DFT results

With r²SCAN, we obtain for Cd3Zn5S4Se4 (P3m1) a formation enthalpy of -0.83 eV per atom.
Calculations on Nb2NiAl3 (P63/mmc) with MACE-MPA-0 (machine-learned potential) yield a formation enthalpy of -0.52 eV per atom.
Calculations on TaRhAu (I4mm) with revTPSS (remark: doubtful: it includes the strain energy of another functional's geometry) yield a formation enthalpy of -0.34 eV per atom.
Calculations on Cu4B4TeSSe6 (P1) with BEEF-vdW yield a formation enthalpy of -0.08 eV per atom.
Calculations on monoclinic HfPd2Se6 (C2/m) with HSE06 (remark: doubtful: it includes the strain energy of another functional's geometry) yield a formation enthalpy of -0.68 eV per atom.
Calculations on tetragonal Sc4Si2N (I4/mmm) with r²SCAN yield a formation enthalpy of -1.13 eV per atom.
With PBEsol+D3(BJ), we obtain for triclinic C2H8ClNOSn (P-1) (remark: doubtful: it includes the strain energy of another functional's geometry) a formation enthalpy of -0.23 eV per atom.
With AM05, we obtain for tetragonal RbMg4PAs2 (P4/mmm) a formation enthalpy of -0.63 eV per atom.
With r²SCAN, we obtain for CsRb3Cd4O2Se4 (P1) a formation enthalpy of -1.18 eV per atom.
Calculations on trigonal Ba2Al3GaO8 (P3) with PBEsol yield a formation enthalpy of -2.87 eV per atom.
With r²SCAN, we obtain for hexagonal Cs6AgAuS2 (P-6m2) a formation enthalpy of -0.65 eV per atom.
Calculations on monoclinic Sr2MgSn3 (Cm) with r²SCAN yield a formation enthalpy of -0.56 eV per atom.
With PET-OMat-S+D3(BJ) (machine-learned potential), we obtain for tetragonal Rb2CaMgBi2 (P-4m2) a formation enthalpy of -0.57 eV per atom.
With PET-MAD-S 1.6 (machine-learned potential), we obtain for tetragonal ScPt2Cd (P4/mmm) a formation enthalpy of -0.91 eV per atom.
With PET-OMat-S (machine-learned potential), we obtain for Mg2ZnP2 (Ibam) a formation enthalpy of -0.45 eV per atom.
Calculations on Cu2CaGeSe4 (I-42m) with r²SCAN yield a formation enthalpy of -0.73 eV per atom.
With MACE-MPA-0 (machine-learned potential), we obtain for tetragonal Pt5SnP (P4/mmm) a formation enthalpy of -0.42 eV per atom.
Calculations on rhombohedral AlB4Sb3As2 (R3m) with PET-MAD-S 1.6 (machine-learned potential) yield a formation enthalpy of 0.24 eV per atom.
With r²SCAN, we obtain for rhombohedral Mg3Hg5S8 (R3m) a formation enthalpy of -0.73 eV per atom.
Calculations on ZnSnCl6 (P3) with r²SCAN yield a formation enthalpy of -1.11 eV per atom.
Calculations on orthorhombic HfBi2Sb (Cmc21) with HSE06 yield a formation enthalpy of -0.18 eV per atom.
Calculations on Zr2IrNiGe4 (Pm) with LDA (remark: doubtful: it includes the strain energy of another functional's geometry) yield a formation enthalpy of -0.50 eV per atom.
Calculations on rhombohedral Nb3WSe6 (R3) with HSE06 (remark: doubtful: it includes the strain energy of another functional's geometry) yield a formation enthalpy of -0.60 eV per atom.
Calculations on monoclinic Rb4IrO4 (C2/m) with LDA (remark: doubtful: it includes the strain energy of another functional's geometry) yield a formation enthalpy of -1.42 eV per atom.